Computed values

| Formula | Symmetry | System | Functional | Remark | CBM effective mass [m_0] |
|---|---|---|---|---|---|
| Na3AuS2 | R32 | - | LDA | - | 0.52 |
| urea (CH4N2O) | P-421m | at 3 GPa | r2SCAN+D3(BJ) | - | 0.75 |
| IrAgCs2Cl6 | No. 225 | - | MN15-L | - | 0.43 |
| Ca2HfTiO6 | I4/m | at 6 GPa | GLLB-SC | doubtful | 1.14 |